- rhombohedral TiVO$_3$ [R32, no. 155], neutral Ti-on-vanadium antisite defect (Ti$_{V}$), 40-atom cell: LDA+U M$_{tot}$ per cell 1 Bohr magnetons, maximum site-projected spin moment 2.282 Bohr magnetons